−2%-strained Ga3InAs3Sb was studied in VASP (HSE06, coarse mesh), where its base-10 logarithm of the direct electron Auger coefficient equals -29.21 cm⁶/s, its direct hole Auger coefficient Cp (log10) equals -28.20 cm⁶/s and its min(ΔE_ΓX, ΔE_ΓL) equals 0.369 eV.
Within VASP (HSE06, coarse mesh), +2%-strained GaSb is found to have a base-10 logarithm of the direct electron Auger coefficient of -27.84 cm⁶/s, a direct hole Auger coefficient Cp (log10) of -27.28 cm⁶/s and a min(ΔE_ΓX, ΔE_ΓL) of 0.295 eV.
Within VASP (HSE06, coarse mesh), −0.7%-strained GaIn3Sb4 is found to have a base-10 logarithm of the direct electron Auger coefficient of -26.35 cm⁶/s, a direct hole Auger coefficient Cp (log10) of -26.32 cm⁶/s and a min(ΔE_ΓX, ΔE_ΓL) of 0.243 eV.
+0.3%-strained Ga4As3Sb was studied in VASP (HSE06, coarse mesh), where its base-10 logarithm of the direct electron Auger coefficient equals -31.71 cm⁶/s, its direct hole Auger coefficient Cp (log10) equals -28.07 cm⁶/s and its min(ΔE_ΓX, ΔE_ΓL) equals 0.424 eV.
Within golden rule with model ε(q) on k·p from HSE with spin-orbit coupling, exact exchange interpolated by composition, −2%-strained In2PSb is found to have a base-10 logarithm of the direct electron Auger coefficient of -26.64 cm⁶/s and a direct hole Auger coefficient Cp (log10) of -26.15 cm⁶/s.
+1.8%-strained Ga4AsSb3 was studied in golden rule with model ε(q) on k·p from HSE with spin-orbit coupling, exact exchange interpolated by composition, where its base-10 logarithm of the direct electron Auger coefficient equals -28.08 cm⁶/s and its direct hole Auger coefficient Cp (log10) equals -27.35 cm⁶/s.
Within VASP (mBJ), −2%-strained Ga3InSb4 is found to have a base-10 logarithm of the direct electron Auger coefficient of -28.44 cm⁶/s, a direct hole Auger coefficient Cp (log10) of -26.87 cm⁶/s and a min(ΔE_ΓX, ΔE_ΓL) of 0.225 eV.
Within VASP (HSE06, coarse mesh), +1.1%-strained AlIn3As4 is found to have a base-10 logarithm of the direct electron Auger coefficient of -30.03 cm⁶/s, a direct hole Auger coefficient Cp (log10) of -28.48 cm⁶/s and a min(ΔE_ΓX, ΔE_ΓL) of 0.821 eV.
−2%-strained In4AsP2Sb was studied in VASP (HSE06, coarse mesh), where its base-10 logarithm of the direct electron Auger coefficient equals -28.75 cm⁶/s, its direct hole Auger coefficient Cp (log10) equals -28.24 cm⁶/s and its min(ΔE_ΓX, ΔE_ΓL) equals 0.795 eV.
Within golden rule with model ε(q) on k·p from HSE with spin-orbit coupling, exact exchange interpolated by composition, −0.7%-strained GaIn3As4 is found to have a base-10 logarithm of the direct electron Auger coefficient of -28.06 cm⁶/s.
Within VASP (HSE06, coarse mesh), InAs at −1.2% strain is found to have a base-10 logarithm of the direct electron Auger coefficient of -27.41 cm⁶/s, a direct hole Auger coefficient Cp (log10) of -27.46 cm⁶/s and a min(ΔE_ΓX, ΔE_ΓL) of 1.12 eV.
−1%-strained In4As3P was studied in VASP (HSE06, coarse mesh), where its base-10 logarithm of the direct electron Auger coefficient equals -28.95 cm⁶/s, its direct hole Auger coefficient Cp (log10) equals -27.91 cm⁶/s and its min(ΔE_ΓX, ΔE_ΓL) equals 1.02 eV.
the In2AsP system under study was studied in VASP (HSE06, coarse mesh), where its base-10 logarithm of the direct electron Auger coefficient equals -30.30 cm⁶/s and its min(ΔE_ΓX, ΔE_ΓL) equals 0.968 eV.
Within VASP (HSE06, coarse mesh), −2%-strained Ga2In2As3Sb is found to have a base-10 logarithm of the direct electron Auger coefficient of -27.17 cm⁶/s, a direct hole Auger coefficient Cp (log10) of -26.62 cm⁶/s and a min(ΔE_ΓX, ΔE_ΓL) of 0.469 eV.
Within VASP (HSE06, coarse mesh), +2%-strained GaInAs2 is found to have a base-10 logarithm of the direct electron Auger coefficient of -28.02 cm⁶/s, a direct hole Auger coefficient Cp (log10) of -27.69 cm⁶/s and a min(ΔE_ΓX, ΔE_ΓL) of 0.652 eV.
Ga2In2AsSb3 at −2% strain was studied in golden rule with model ε(q) on k·p from HSE with spin-orbit coupling, exact exchange interpolated by composition, where its base-10 logarithm of the direct electron Auger coefficient equals -26.21 cm⁶/s.